First-principles data

| crystal | space group | functional | volume per atom [Å^3/atom] |
|---|---|---|---|
| orthorhombic Lu5Ge4 | Cmce, No. 64 | r²SCAN | 22.4 |
| spinel CdFe2O4 | Fd-3m | r2SCAN+U | 11.9 |
| ScMg2Rh3 | P-3m1 | r²SCAN | 15.3 |
| orthorhombic MgZnSnO4 | Imma, No. 74 | HSE06 | 11.5 |
| triclinic W3TeO12 | P1, No. 1 | r2SCAN+U | 12.6 |
| MnFeCo2 | P4/mmm | r²SCAN | 11.5 |
| orthorhombic Na2PdO2 | Immm, No. 71 | r²SCAN | 13.4 |
| monoclinic YBiO4 | P2/c, No. 13 | r²SCAN | 13.2 |
| orthorhombic ZrNiSb | Pnma, No. 62 | r²SCAN | 17.8 |
| tetragonal DyPaO4 | P4/mmm, No. 123 | r²SCAN | 12.8 |
| monoclinic FeAs4 | C2/m, No. 12 | r²SCAN | 18.1 |
| monoclinic niobium sesquioxide (Nb2O3) | C2/c, No. 15 | HSE06 | 11.1 |